Calculated properties

## triclinic FeO3V (space group P-1)
r²SCAN+U results
formation energy from the elements: -2.08 eV atom⁻¹

## monoclinic FeO8Ta2Ti (space group P2)
DFT-PBE results
formation energy from the elements: -2.55 eV atom⁻¹